{"formula": "cubic antiperovskite Ca3NSb", "case": "arsenic substitutional on antimony (As_{Sb}), on 1 of 7 sublattice sites", "xc": "DFT-PBEsol", "substitution energy E_sub [eV]": 0.12}
{"formula": "Al3PAsSb", "sg": "Cm, No. 8", "case": "germanium substitutional on antimony (Ge_{Sb}), on 1 of 6 sublattice sites", "xc": "DFT-PBEsol", "remark": "doubtful", "substitution energy E_sub [eV]": 0.64}
{"formula": "Si2GeO6", "sg": "C2, No. 5", "case": "gallium substitutional on silicon (Ga_{Si}), on 1 of 8 sublattice sites", "xc": "PW91", "remark": "doubtful: it includes the strain energy of another functional's geometry", "substitution energy E_sub [eV]": 5.60}
{"formula": "SnSi4C2Ge3", "sg": "Cm", "case": "Sb substituting for Ge (site 3 of 3), 1 in 9", "xc": "MACE-MPA-0 (machine-learned potential)", "remark": "doubtful: it relaxed to a cell whose proportions differ from the given one's by over 8%", "substitution energy E_sub [eV]": 0.24}
{"formula": "Sb2SeTe2", "sg": "R3m, No. 160", "case": "silicon substitutional on antimony (Si_{Sb}) (next to 3 Se and 3 Te), on 1 of 14 sublattice sites", "xc": "PET-OMat-S+D3(BJ) (machine-learned potential)", "substitution energy E_sub [eV]": 0.42}
{"formula": "In2Ga2AsSb3", "sg": "P1, No. 1", "case": "aluminum substitutional on gallium (Al_{Ga}) (next to 4 Sb), on 1 of 8 sublattice sites", "xc": "DFT (LDA)", "remark": "doubtful: it includes the strain energy of another functional's geometry", "substitution energy E_sub [eV]": -0.05}
{"formula": "CaAgP", "sg": "P-62m", "case": "Zn substituting for Ag, 1 in 9", "xc": "DFT-PBEsol", "substitution energy E_sub [eV]": 0.71}
{"formula": "GeSiCSn", "sg": "R3m, No. 160", "case": "antimony substitutional on germanium (Sb_{Ge}) (3-fold site), on 1 of 8 sublattice sites", "xc": "PET-MAD-S 1.6 (machine-learned potential)", "substitution energy E_sub [eV]": 0.93}
{"formula": "Pb6S5Se", "sg": "P2/m", "case": "In substituting for Pb (site 1 of 4), 1 in 12", "xc": "optB88-vdW", "remark": "doubtful: it includes the strain energy of another functional's geometry", "substitution energy E_sub [eV]": 0.75}
{"formula": "SnGe", "sg": "Imm2", "case": "As substituting for Ge (site 3 of 5), 1 in 15", "xc": "MACE-MPA-0 (machine-learned potential)", "substitution energy E_sub [eV]": 0.00}
{"formula": "TaWS4", "sg": "P-6m2, No. 187", "case": "phosphorus substitutional on sulfur (P_{S}) (next to 3 Ta), on 1 of 16 sublattice sites", "xc": "DFT-PBEsol", "remark": "doubtful: it includes the strain energy of another functional's geometry", "substitution energy E_sub [eV]": 2.21}
{"formula": "Ti2MoSi6", "sg": "C222, No. 21", "case": "vanadium substitutional on molybdenum, on 1 of 4 sublattice sites", "xc": "PET-OMat-S (machine-learned potential)", "substitution energy E_sub [eV]": 0.15}
{"formula": "HfTi2N3", "sg": "I4/mmm, No. 139", "case": "lead substitutional on hafnium (Pb_{Hf}), on 1 of 5 sublattice sites", "xc": "PET-MAD-S 1.6 (machine-learned potential)", "substitution energy E_sub [eV]": 7.89}
{"formula": "copper aluminum ditelluride (CuAlTe2)", "sg": "R-3m, No. 166", "case": "cadmium substitutional on copper (Cd_{Cu}), on 1 of 7 sublattice sites", "xc": "SCAN", "remark": "doubtful: it includes the strain energy of another functional's geometry", "substitution energy E_sub [eV]": -0.52}
{"formula": "Ge3Si3N8", "sg": "C2, No. 5", "case": "gallium substitutional on germanium (Ga_{Ge}) (site 2 of 2), on 1 of 6 sublattice sites", "xc": "DFT (LDA)", "substitution energy E_sub [eV]": 0.84}
{"formula": "Sc6InAlC2", "sg": "P4/mmm, No. 123", "case": "tungsten substitutional on scandium (W_{Sc}) (site 3 of 3), on 1 of 18 sublattice sites", "xc": "DFT-PBE", "remark": "doubtful: it includes the strain energy of another functional's geometry", "substitution energy E_sub [eV]": 1.71}
{"formula": "Pb4S2SeTe", "sg": "R3m, No. 160", "case": "bromine substitutional on selenium (Br_{Se}), on 1 of 4 sublattice sites", "xc": "DFT-r2SCAN", "substitution energy E_sub [eV]": 0.20}
{"formula": "Ta3Mo2C5", "sg": "C2/m, No. 12", "case": "niobium substitutional on tantalum (Nb_{Ta}) (site 1 of 2), on 1 of 9 sublattice sites", "xc": "PET-MAD-S 1.6 (machine-learned potential)", "remark": "doubtful: the cells may differ in a second way, such as a distortion that only some of them made, so their differences needn't come from the stated change", "substitution energy E_sub [eV]": -0.07}
{"formula": "RuAl", "sg": "P4/mmm", "case": "Au substituting for Ru, under +3% of biaxial strain in the (001) plane, 1 in 16", "xc": "PET-MAD-S 1.6 (machine-learned potential)", "substitution energy E_sub [eV]": -0.44}
{"formula": "Cd6SSe3Te2", "sg": "P3m1, No. 156", "case": "bromine substitutional on tellurium (Br_{Te}) (site 2 of 2), on 1 of 6 sublattice sites", "xc": "AM05", "remark": "doubtful: it includes the strain energy of another functional's geometry", "substitution energy E_sub [eV]": 0.17}
{"formula": "Al4As3P", "sg": "P-43m, No. 215", "case": "nickel substitutional on aluminum (Ni_{Al}), on 1 of 16 sublattice sites", "xc": "DFT-PBE", "remark": "doubtful", "substitution energy E_sub [eV]": 2.23}
{"formula": "Hf2ZrC3", "sg": "P-3m1, No. 164", "case": "tungsten substitutional on zirconium (W_{Zr}), on 1 of 4 sublattice sites", "xc": "DFT-PBE", "substitution energy E_sub [eV]": 1.62}
{"formula": "GaAlSb2", "sg": "R3m, No. 160", "case": "germanium substitutional on gallium (Ge_{Ga}), on 1 of 7 sublattice sites", "xc": "DFT-PBE", "substitution energy E_sub [eV]": 0.97}
{"formula": "Pt4Te7S", "sg": "P3, No. 143", "case": "selenium substitutional on tellurium (Se_{Te}) (site 2 of 3), on 1 of 21 sublattice sites", "xc": "rVV10", "substitution energy E_sub [eV]": 0.11}